First-principles data

optB88-vdW on rev-vdW-DF2 geometries run on bare (111)-oriented copper surface, ordered monolayer of the thiol C8H18S (R-SH → RS* + ½ H2, R = octyl), molecular coverage 3.64 nm⁻², 1 per periodic cell (remark: not checked against measurements; noisy by about 0.05 eV) finished: work function Φ of the uncoated substrate = 5.08 eV